formula, case, method, remark, "Σq_Bader (gas-derived atoms, TS) [e]"
bare GaSb(110), "etch step *GaBr + HBr(g) → *GaBr-Br + H (on 1 Sb), where Br is shared with Ga (HBr splitting its H-Br bond; once the site has reacted with 1 HBr), 1.58 nm² cell", r2SCAN+rVV10, the molecule first splits at other atoms; the saddle covers only a later part of the step; charges from the smooth valence density, -0.84